Compound  Symmetry  Case  Theory  Remark  Result
W thermal ALD on W(110) with WBr5 as the precursor and H2 as the co-reactant  -  doses: 10 Pa for 2 s then 100 Pa for 10 s, with 5 s purges  a mean-field microkinetic model on rev-vdW-DF2 (worse than guessing on published processes)  this model missed its lab check; depends on steps whose barriers are unknown; rests on which adsorbates are assumed to crowd each other; by-products leave only because the model's crowding weakens their binding  lower limit of the ALD temperature window (scanned from 50 to 400 °C) 400 °C; upper temperature limit of the ALD window (scanned from 50 to 400 °C) 400 °C
3R-MoS2  R3m  interstitial Mn  r²SCAN+rVV10  -  Bader charge of the Mn atom in charge state +2 1.31 e; Bader charge of the Mn atom in charge state +1 1.21 e; Bader charge of the Mn atom in charge state -1 0.95 e
hexagonal wurtzite Ga0.67Sc0.33N(0001) slab between the N-terminated (111) surfaces of two ZrN electrodes shorted together  -  ZrN in the rock-salt structure constrained to the film's in-plane cell, ordered alloy 8 cationic layers thick with minority cations along zigzag chains, one domain, sharp interfaces, polarization directed away from the electrode next to the first layer  r²SCAN+rVV10  not checked against measurements; an electrode reconstructed  DOS at the Fermi level in cation layer 7 0.00068 per eV per cation; DOS at the Fermi level in cation layer 8 0.0032 per eV per cation
m-zirconia  -  N–Ti complex (N_O–Ti_Zr), charge 0, spin 1/2, on the O site with 3 Zr at a mean 2.09 Å, about C1 symmetry, nucleus: Zr with 6 O at 2.03 to 2.28 Å and 1 N at 2.24 Å, 2.24 Å from the atom with the most spin  r²SCAN on HSE06 geometries  this charge is never the stable one  net spin within the atom's Voronoi cell -0.009 electrons
amorphous HfO2 sandwiched between two Pt(111) electrodes  -  Pt atom (bonded to 9 Pt at 2.77 to 3.06 Å and 2 Hf at 2.88 to 3.15 Å; 2.9 Å from the defect's centre; 0.3 Å outside the electrode's outer plane) at H on O's site (1.9 Å into the amorphous HfO2 from the electrode's outer plane) in a stack  r²SCAN ΔSCF  atoms' shifts narrowly missed their lab check; one small model of the interface; the stack has a lower, rebuilt form; includes a wider rearrangement of the stack; atoms move off their sites  Pt 4f CLS vs. the average BE in the defect-free electrode interior 0.00 eV
Langmuir–Hinshelwood step Si3H8* + I* → SiH3SiH2SiH2* + HI* on I-precovered (5.2 I per nm²), Si-terminated NbSi2(10-12)  -  surface cell area 1.53 nm²  rev-vdW-DF2  this method missed its lab check on clean surfaces' barriers; the barrier may be too high, as the path starts above the reactants' lowest state; the surface itself rearranges; it binds differently on the clean surface; the clean surface's value is doubtful  change in transition-state energy from the clean surface, with both energies relative to the gas 1.66 eV
bare In0.5Ga0.5As(110)  -  etch step *Ga + *AsH2 + HF(g) → *Ga-F + AsH3(g) (HF turning AsH2 into AsH3, with its F going to Ga; once the site has reacted with 2 HF), 1.46 nm² cell  r²SCAN+rVV10  the alloy is an ordered stand-in; the saddle covers only a later part of the step  out-of-plane dipole change per cell at the transition state (relative to the surface before reaction, positive outwards) 0.07 e Å
cubic diamond (carbon)  -  Ca at a substitutional site (Ca_C), charge state +2, 2 unpaired electrons, free-carrier scattering neglected, defect concentration 1 × 10²⁰ cm⁻³  r²SCAN + T-matrix and Boltzmann transport  this method missed its lab check on dopants that give free carriers; leaves out scattering by the defect's spin or reorientation; rough, as its spin state depends on the k-points  mode-averaged phonon scattering rate at 4 THz due solely to defect-induced mass disorder 0.27 ns⁻¹; mode-averaged phonon scattering rate at 6 THz due solely to defect-induced mass disorder 1.7 ns⁻¹; mode-averaged phonon scattering rate at 8 THz due solely to defect-induced mass disorder 8.1 ns⁻¹; mode-averaged phonon scattering rate at 12 THz due solely to defect-induced mass disorder 160 ns⁻¹; mode-averaged phonon scattering rate at 16 THz due solely to defect-induced mass disorder 130 ns⁻¹; mode-averaged phonon scattering rate at 24 THz due solely to defect-induced mass disorder 70 ns⁻¹
the aqueous cleavage of the Zn-O bond of Zn(OH)(H2O)2-OIn(OH)2(H2O) (a cluster model of an oxide of In, Ga, Zn or Sn, such as IGZO or ITO) by oxalic acid  -  3 further explicit waters, etchant at 1 mol/L, a path on which the metal first binds the new group  LC-ωPBE-D3(BJ)/SMD//B3LYP-D4  this method missed its lab check; includes the metal's uptake of water; the metal may hold too few waters; forms with a further bridge, which can be much lower, were left out  Gibbs free energy of the reactant complex relative to the separated reactants at 25 °C -74.8 kJ mol⁻¹; Gibbs free energy of the first transition state (Zn-O bond formation) relative to the separated reactants at 25 °C -68.2 kJ mol⁻¹; G(first intermediate) − G(separated reactants) at 25 °C (intermediate with the bond intact and a new non-water group on the metal) -85.1 kJ mol⁻¹; ΔG‡(TS2) with respect to the separated reactants for Zn–O bond formation at 25 °C -78.0 kJ mol⁻¹; Gibbs free energy of the second intermediate (bond intact, new non-water ligand on the metal) relative to the separated reactants at 25 °C -104.6 kJ mol⁻¹; ΔG(TS3, Zn–O cleavage) vs. separated reactants at 25 °C -72.3 kJ mol⁻¹
Hf–O bond cleavage in HfF3-OHf(OH)3 (a cluster model of HfO2) by HF2⁻ in aqueous solution  -  plus 3 explicit H2O, etchant conc. 1 M, route beginning with attachment of the incoming group to the metal  LC-ωPBE-D3(BJ)/SMD//B3LYP-D4  this method missed its lab check; the change with temperature is unreliable; the metal has fewer neighbors than in many solids, so may react far more easily than its film; the metal may hold too few waters; ωB97M-V's barriers on metals are below measured ones; forms with a further bridge, which can be much lower, were left out  log10 of the pseudo-first-order Eyring rate constant per bond in s⁻¹ at 80 °C and 1 mol/L etchant 3.8
a single W adatom on one layer of pseudomorphic Pd on Cu(100)  -  -  PBEsol  the same calculation in r2SCAN+rVV10 missed its lab check on metal adatoms; the adatom is metastable, as it's lower once it enters or rearranges the surface; the adatom is partly embedded, or the surface buckles under it; the added element's arrangement is assumed  energy change on adsorbing an isolated atom on the surface (negative if bound) -6.030 eV
amorphous InGaZnO_x (In/Ga/Zn molar ratio 3/2/1)  -  O atom (bonded to 2 In and 2 Zn; 3.54 Å from the defect) at an O vacancy holding one H (charge +1; as H on metal; the missing O was bonded to 1 In, 2 Ga and 1 Zn; nearest metals Ga at 1.9 Å, In at 2.4 Å, Zn at 2.5 Å, Ga at 2.6 Å and Ga at 3.5 Å)  LAK on r²SCAN geometries  such values missed their lab check; a learned potential made the glass  electric quadrupole coupling constant C_Q of the O-17 nucleus 2.86 MHz
bare m-HfO2(001) surface  -  ordered monolayer of the phosphonic acid C6H2F5O3P (R-PO(OH)2 → RPO3H* + H*, R = pentafluorophenyl, H* on a surface anion)  rev-vdW-DF2  not checked against measurements; the surface may rebuild to a lower form; a small difference, which magnifies errors; at one density or more, protons moved, so the layer isn't quite the equation's product; at one density or more, includes a rearrangement of the surface; at one density or more, the reference surface relaxed to a lower form  differential reaction energy per molecule from 1.90 to 2.53 molecules/nm² (negative = favorable) -3.1 eV
N3Ta4  #139  interstitial In atom (In_i), NaCl-derived structure with ordered structural vacancies  RPBE on r²SCAN geometries  not checked against measurements  E_sol(In) vs. bulk In 8.66 eV
gallium nitride (GaN)  -  Mn–vacancy complex (Mn_Ga–Va_Ga), charge -2, spin 3/2, about Cs symmetry, nucleus: Mn with 4 N at 1.72 to 1.99 Å, part of the defect and with the most spin  HSE06  transition-metal guests' couplings missed their lab check; may be spin-contaminated; the orbital term is left out, and may be large  ⁵⁵Mn A-tensor principal component (smallest in magnitude) -24.5 MHz; intermediate-magnitude principal value of the ⁵⁵Mn hyperfine tensor -72.8 MHz; ⁵⁵Mn principal hyperfine coupling constant (largest in magnitude) -208 MHz; core-polarization contribution to the ⁵⁵Mn isotropic hyperfine constant -263 MHz
polar orthorhombic (Pca21) Hf0.5Zr0.5O2 with Sc on 6.25% of the cation sites and Cl on 3.12% of the anion sites  -  stress-free, one quasi-random Hf15Zr15Sc2O62Cl2 cell, uniform polarization reversal with the polar and spacer layers swapping roles  r²SCAN+rVV10  this method missed its lab check; real films switch at far lower fields  intrinsic coercive field from the maximum slope of the switching path, forward 13.0 MV/cm; intrinsic coercive field from the maximum slope of the switching path, backward 4.2 MV/cm